DFT results

| formula | space group | functional | V/N [Å³ per atom] |
|---|---|---|---|
| Ba2SrCaTi4O12 | I4mm | SevenNet-0 (machine-learned potential) | 12.9 |
| NbV3Au2 | Amm2 | r2SCAN | 15.4 |
| Ti2VSn | P4/mmm | PET-OMat-S (machine-learned potential) | 17.2 |
| monoclinic AgNi$_{2}$Pd$_{3}$V$_{6}$ | C2/m, No. 12 | r2SCAN | 13.3 |
| Mg4Se2I3Br | Cm | rVV10 | 28.0 |
| tetragonal SnNi$_{2}$La$_{2}$ | P4/mbm, No. 127 | PBEsol | 21.5 |
| orthorhombic Ca$_{4}$H$_{2}$F$_{2}$Br$_{3}$Cl | Fmm2, No. 42 | HSE06+D3(BJ) | 18.1 |
| orthorhombic Pd$_{3}$Pt$_{4}$ | Immm, No. 71 | EAM (force field) | 14.8 |